PET-OMAD-S (machine-learned potential) predicts that monoclinic SnSi<sub>2</sub>Ge<sub>3</sub> in Cm (+2% isotropic strain within the (001) plane) has an energy relative to the unstrained cell of 6.577 meV/atom and a mean in-plane stress, positive in tension of 2.196 GPa. DFT (PBEsol) predicts that rhombohedral IGZO in R3m (ε_[1-100] = +1.5%, uniaxial) has an energy relative to the unstrained cell of 1.271 meV/atom and a uniaxial stress, positive in tension of 2.336 GPa. PET-OMat-S+D3(BJ) (machine-learned potential) gives triclinic NbTe<sub>2</sub>Br<sub>2</sub> in P-1 (+4.5% biaxial strain parallel to (001), zero out-of-plane strain) an energy relative to the unstrained cell of 31.74 meV/atom and a mean in-plane stress, positive in tension of 3.587 GPa. r2SCAN meta-GGA predicts that orthorhombic potassium barium bismuth oxide KBa<sub>2</sub>BiO<sub>5</sub> in Immm (-2% isotropic strain within the (010) plane) has an energy relative to the unstrained cell of 8.300 meV/atom and a mean in-plane stress, positive in tension of -3.599 GPa. DFT-LDA gives MgZnO2 in P-4m2 (-4.5% biaxial strain in the (001) plane, other dimensions held) an energy relative to the unstrained cell of 48.81 meV/atom and a mean in-plane stress, positive in tension of -16.64 GPa. PET-MAD-S 1.6+D3(BJ) (machine-learned potential) gives CuAu-ordered copper aluminum diselenide in P-4m2 (ε_[110] = -0.8%, uniaxial) an energy relative to the unstrained cell of 0.195 meV/atom and a uniaxial stress, positive in tension of -0.355 GPa. DFT (PBEsol) gives rhombohedral Li<sub>2</sub>TlAsI<sub>6</sub> in R-3 (ε_[0001] = +2%, uniaxial) an energy relative to the unstrained cell of 0.581 meV/atom and a uniaxial stress, positive in tension of 0.261 GPa. MACE-MPA-0 (machine-learned potential) predicts that CuAgZnSiSTe3 in P1 (+1.6% biaxial strain in the (001) plane, other dimensions held) has an energy relative to the unstrained cell of 3.964 meV/atom and a mean in-plane stress, positive in tension of 1.432 GPa. PET-OMAD-S (machine-learned potential) gives orthorhombic barium zincate in Cmcm (+1% isotropic strain within the (010) plane) an energy relative to the unstrained cell of 1.375 meV/atom and a mean in-plane stress, positive in tension of 1.476 GPa. Tersoff (force field) predicts that ZnO in F-43m (-0.8% uniaxial strain along [110]) has an energy relative to the unstrained cell of 0.374 meV/atom and a uniaxial stress, positive in tension of -1.354 GPa. DFT-LDA gives Sr2TeI2 in P-3m1 (+1% biaxial strain in the (0001) plane) an energy relative to the unstrained cell of 0.717 meV/atom and a mean in-plane stress, positive in tension of 0.347 GPa. DFT-LDA gives rhombohedral aluminum carbide (ε_[1-100] = -1.5%, uniaxial) an energy relative to the unstrained cell of 2.418 meV/atom and a uniaxial stress, positive in tension of -4.498 GPa.